We ran PBEsol on tetragonal AuCs2H5 in No. 107 (-2% biaxial strain in the (001) plane) and found that its effective mass of electrons is 0.69 mₑ.